monoclinic gallium sesquioxide, Al dopant on a Ga site, neutral defect on the tetrahedral Ga site | DFT (PBEsol) | distance from Al to O (the 3 nearest O) 1.78 Å | stretching force constant between Al and O (the 3 nearest O) 13.0 eV/Å² | distance from Al to O (the 4th nearest O) 1.81 Å | stretching force constant between Al and O (the 4th nearest O) 10.0 eV/Å²
IGZO [R3m], Al dopant on a Zn site, ordered cell, defect charge +1 | HSE06 hybrid DFT (remark: its small supercell probably lowers the symmetry) | distance from Al to O (the 3 nearest O) 1.81 Å | stretching force constant between Al and O (the 3 nearest O) 10.0 eV/Å² | distance from Al to O (the 4th nearest O) 1.82 Å | stretching force constant between Al and O (the 4th nearest O) 8.4 eV/Å² | distance from Al to O (the 5th nearest O) 2.50 Å | stretching force constant between Al and O (the 5th nearest O) -2.7 eV/Å²
c-diindium trioxide, interstitial Al atom, net charge +3 e | r2SCAN meta-GGA | distance from Al to O (the 2 nearest O) 1.73 Å | stretching force constant between Al and O (the 2 nearest O) 18.7 eV/Å² | distance from Al to O (the 3rd to 4th nearest O) 1.77 Å | stretching force constant between Al and O (the 3rd to 4th nearest O) 14.4 eV/Å²
monoclinic hafnium(IV) oxide [P21/c], Al dopant on a Hf site, net charge +1 e | HSE06 hybrid DFT | distance from Al to O (the 7th nearest O) 2.73 Å